First-principles data

transition-state theory on rev-vdW-DF2 on r2SCAN+rVV10 geometries gives one Ar atom on free-standing graphene with a 21.8° tilt boundary of pentagons and heptagons (remark: not checked against measurements; bonds of the sheet break open; rough, by a factor of ten or more; no tunnelling) a log10 of the rate of crossing the barrier through the sheet in s⁻¹ (per opening, from the gas at 1 bar, 25 °C) of -241.0 and a log10 of the rate of crossing the barrier through the sheet in s⁻¹ (per opening, from the gas at 1 bar, 400 °C) of -103.6.
transition-state theory on HSE06-D3(BJ) on r2SCAN+rVV10 geometries gives one N2 molecule on free-standing graphene with a divacancy whose 4 rim atoms are replaced by O (remark: not checked against measurements; rough, by a factor of ten or more; no tunnelling) a log10 of the rate of crossing the barrier through the sheet in s⁻¹ (per opening, from the gas at 1 bar, 25 °C) of -78.5 and a log10 of the rate of crossing the barrier through the sheet in s⁻¹ (per opening, from the gas at 1 bar, 400 °C) of -32.3.